Compound; System; Method; Remark; E(0/-1) − EV, with EV of amorphous Si3N4 [eV]; E(-1/-2) − EV, with EV of amorphous Si3N4 [eV]
N vacancy near the SiO2/Si3N4 interface; d = 4.6 Å from interface 1 into a-Si3N4, local coordination 3 × Si; r2SCAN; "one site in one model; the glass itself may hold the carrier; the same calculation in HSE06 missed its lab check"; 2.56; 3.01